First-principles data

Compound  Space group  Case  Functional  Result
Ga4 Ge1 Sb2 Se1(1 2 1) surface  I-4  -  r2SCAN meta-GGA  specific surface energy 0.64 J m⁻²
C3 Ta2 Ti1  Immm  double counting: fixed, bands: pbesol, kelvin: 600  PBEsol+DMFT at 600 K with a fixed double counting, paramagnetic  DMFT gap in the paramagnetic phase 0.0 eV; DMFT mass renormalization 1.04; Sommerfeld constant per formula unit calculated within DMFT 4.5 mJ/(mol K²); largest long-lived local moment of the paramagnet along a single axis from dynamical mean-field theory 0.05 Bohr magnetons; largest equal-time local moment ⟨m_z²⟩^(1/2) from dynamical mean-field theory (DMFT) 1.51 Bohr magnetons